Ba3Nb4O12 [#229] was studied in r²SCAN, where its shear modulus equals 115 GPa and its Young's modulus equals 287 GPa.
Within r²SCAN, a neutral O-site vacancy (V_O) in Sr5Nb5O17 [#71] (at the O-rich extreme) is found to have a defect formation energy of 5.79 eV.
Within RPBE, a Pd4B(11-1) slab [#15] is found to have a surface energy of 1.11 J/m2.
The (10-11) surface of Hf4N3 [R3m] was studied in the study of adsorption in HSE06 (starting from r2SCAN's structures), where its adsorption energy of H by HSE06 equals -1.52 eV.
Within r²SCAN, FeRh7 [#225] is found to have a volume of 13.6 Å³/atom.
BiPtS [#198] was studied in r2SCAN+rVV10, where its density equals 11.43 g/cm³, its energy above competing phases equals 42 meV/atom, its cohesive energy equals 4.25 eV/atom and its states at Fermi level equals 0.47 per eV per atom.
MnCoGa [#107] was studied in r²SCAN, where its elongation of the equilibrium shape equals 1, its flatness of the equilibrium shape equals 1.05, its share of the equilibrium shape on its main form of face equals 39 %, its mean surface energy of the equilibrium shape equals 1.667 J/m², its formation energy of a 5 nm particle equals -0.083 eV per atom and its sphericity of the equilibrium shape equals 0.92.
schafarzikite (FeSb2O4) was studied in r2SCAN+U, where its calculated least direct gap equals 1.60 eV.
Within r2SCAN+rVV10, zinc-blende BeS [F-43m] is found to have a density of 2.37 g/cm³, an energy above competing phases of -1241 meV/atom and a cohesive energy of 4.71 eV/atom. When BeS (F-43m) is measured, the density is 2.36 g/cm³ (cubic, 298 K) and the cohesive energy is 824 kJ/mol (heats of formation).
Within r²SCAN, a Hf2NiAl3(02-21) slab [#166] (spin-restricted) is found to have a work function of 4.08 eV.
ZnIn2SnO6 [R3] was studied in HSE, where its volume equals 12.0 Å³/atom.
Within the study of adsorption in HSE06+D4 (starting from r2SCAN's structures), the (130) surface of BiMg2O2(AsO4) [Cmcm] is found to have an adsorption energy of OH by HSE06+D4 of 2.19 eV.
Within r²SCAN, a Ta3Ni7(1-10) slab [#2] (spin-restricted) is found to have a surface energy of 2.61 J/m2.
Within r²SCAN, a Sn7SbO16(010) slab [#71] is found to have a work function of 5.43 eV.
Cu2SiTeSe2 [Imm2] was studied in r²SCAN, where its volume equals 22.4 Å³/atom.
Within r²SCAN, ThNi2Si2 [#139] is found to have an energy of the cheapest swap of two unlike atoms of 1.88 eV.
Within r²SCAN, HfZr2C2 [#15] is found to have a density of 8.26 g/cm³, an energy above competing phases of 54 meV/atom, a cohesive energy of 7.44 eV/atom and a states at Fermi level of 0.45 per eV per atom.
TiNbGaC [P-3m1] was studied in r²SCAN, where its elongation of the equilibrium shape equals 1.23, its flatness of the equilibrium shape equals 1, its share of the equilibrium shape on its main form of face equals 42 %, its mean surface energy of the equilibrium shape equals 2.26 J/m², its formation energy of a 5 nm particle equals -0.480 eV per atom and its sphericity of the equilibrium shape equals 0.94.
Within r²SCAN, Nb3Ru5B2 [P4/mbm] is found to have a density of 10.08 g/cm³, an energy above competing phases of -52 meV/atom, a cohesive energy of 6.83 eV/atom and a states at Fermi level of 0.20 per eV per atom.
Bi2O2S [#58] was studied in r²SCAN, where its density equals 8.87 g/cm³, its energy above competing phases equals -29 meV/atom and its cohesive energy equals 3.68 eV/atom.
PbTb4Te3 [#221] was studied in r2SCAN+rVV10, where its shear modulus equals 37 GPa and its Young's modulus equals 94 GPa.
Within GGA-PBEsol, L21 Pd2ZrIn is found to have a shear modulus of 37 GPa and a Young's modulus of 102 GPa.
a PtGe15Te8Se8(10-1) slab [#1] was studied in r²SCAN (remark: perhaps lowered by a distortion), where its surface energy equals 0.22 J/m2.
Within RPBE, the (31-3) surface of Ru5Ir7 [Cm] (remark: on the second side of (31−3), next to Ru) is found to have a barrier to splitting adsorbed N2 in RPBE of 1.70 eV, a barrier to splitting gaseous N2 in RPBE of 1.27 eV, an energy of N2's fragments side by side in RPBE of 0.27 eV and a transition-state energy for splitting N2 in RPBE of 1.273 eV.
As2Se2S [#12] was studied in r2SCAN+rVV10, where its bulk modulus equals 25 GPa.
a CaCuIn2(041) slab [#63] was studied in r²SCAN, where its work function equals 3.60 eV.
Rh2NbGa [#139] was studied in r²SCAN, where its shear modulus equals 77 GPa and its Young's modulus equals 208 GPa.
a GdMgGa(20-21) slab [#189] was studied in r²SCAN, where its surface energy equals 1.20 J/m2.
Within r²SCAN, the (111) surface of MgIrIn [Pmmm] is found to have a surface energy of 1.22 J/m2.
Within r2SCAN+rVV10, Zr3Tc2In [#123] is found to have a surface energy of the lowest termination of the easiest face of 1.48 J/m² and a work function of the lowest termination of the easiest face of 3.84 eV.
a Heusler Ni2NbGa(111) slab (spin-restricted) was studied in GGA-PBEsol, where its work function equals 4.84 eV.
Ga2GeTe [#122] (pair: Ge Te) was studied in a learned potential, in random cells that it relaxed and DFT didn't, where its ordering energy by a learned potential, in cells that it relaxed and DFT didn't equals 56 meV per atom.